Computed values

- lithium bismuth oxide (Li3BiO4) [Pmn21, no. 31]: BLYP volume 13.2 Å3/atom
- hafnium tantalum aluminum carbide (Hf3Ta3Al6C10) [P-3m1, no. 164]: SevenNet-l3i5 (machine-learned potential) volume 11.6 Å3/atom